r²SCAN predicts that the substitutional Co-F pair (both on Cu sites) in Cu (No. 225) (108-site supercell, 2.12 Å apart, on lattice sites 2.53 Å apart, sharing 2 host neighbours) has a shortest F-Cu distance of 2.25 Å and a displacement of F off the lattice site of 0.57 Å.